DFT results

When the recoil ejection of Ru from the surface of clean Ru(0001) surface after addition of 5.3 O/nm² (kick along the outward normal to the Ru atom, which has 9 Ru-Ru and 2 Ru-O bonds to the surface and lies 1.21 Å below the highest atom, 0.76 nm² cell at 0 K) is calculated with r2SCAN meta-GGA, the mean length of its Ru-Ru bonds to the surface before the kick is 2.70 angstrom, the ⟨d(Ru-O)⟩ to the surface before the kick is 2.03 angstrom, the q_Bader of the kicked Ru (before the kick) is 0.44 e, the average net atomic charge (Bader) per O atom bonded to it before the recoil is applied is -0.82 e and the average net atomic charge (Bader) per Ru atom bonded to it before the recoil is applied is 0.17 e.